compound	space group	system	functional	result
CoAu2Cu	C2/m	-	GGA-PBEsol	unit-cell parameter a 8.652 Å; cell length b 2.741 Å; unit-cell parameter c 4.898 Å; ρ$_{calc}$ 14.99 g/cm³; mean nearest-neighbor separation 2.656 Å; conventional unit cell angle β 99.93 degrees
NbVN$_{2}$	Pmm2	(001)-plane biaxial strain: +0.8%	GGA-PBE	unit-cell parameter a 2.798 Å; cell length b 2.890 Å; unit-cell parameter c 4.919 Å; ρ$_{calc}$ 7.173 g/cm³; mean nearest-neighbor separation 2.144 Å; minimum distance from N to its nearest neighbors 2.118 Å
LuVFe$_{5}$Al$_{6}$	Imm2	-	GGA-PBE	unit-cell parameter a 4.946 Å; cell length b 8.630 Å; unit-cell parameter c 8.571 Å
HfVO$_{4}$	Pc	(001)-plane biaxial strain: -1%	GGA-PBEsol	unit-cell parameter a 4.841 Å; cell length b 4.803 Å; unit-cell parameter c 5.335 Å; ρ$_{calc}$ 7.905 g/cm³; mean nearest-neighbor separation 1.888 Å; minimum distance from V to its nearest neighbors 1.808 Å